| compound | space group | system | method | remark | ⁹¹Zr Fermi contact term A_iso [MHz] |
|---|---|---|---|---|---|
| monoclinic ZrO2 | P21/c | Bi on Zr's site, charge 0, spin 1/2, about C1 symmetry, nucleus: Zr with 7 O at 2.05 to 2.28 Å, 3.95 Å from the atom with the most spin | PBEsol on HSE06 geometries | this charge is never the stable one; the isotropic part is numerically unsure by about 3 MHz; the isotropic part lacks core polarization | -2.87 |